We ran r²SCAN with a full core hole on an O atom (neighbours Ga at 1.90 Å (which has 4 O), Zn at 1.94 Å (4 O), Ga at 2.06 Å (5 O), In at 2.41 Å (5 O)) in amorphous In-Ga-Zn oxide (In:Ga:Zn = 1:1:2) (defect-free, quenched sample 8, 1 eV broadening, energy scale calibrated to ZnO's measured peak) (remark: not checked against measurements; a learned potential made the glass) and found that its absolute height of the 1st of 3 peaks in the oxygen K-edge absorption spectrum is 1.26 Mb, its oxygen K-edge photoabsorption cross section at peak 2 of 3 is 0.86 Mb and its O K-edge NEXAFS cross section at the 3rd of 3 maxima is 0.34 Mb.